Simulation summary

TlMnCr2O8 (C2/m, no. 12) | hybrid DFT (HSE06) | magnitude of the largest Mn magnetic moment within atomic spheres: 3.30 μB
CsCaP3O9 (Pnma, no. 62) | r2SCAN shifted to the HSE06 gap | refractive index in the long-wavelength limit: 1.52 | electronic contribution to the dielectric constant: 2.30 | n(589 nm): 1.53 | long-wavelength birefringence: 0.021 | Δn(589 nm): 0.022 | Vd: 78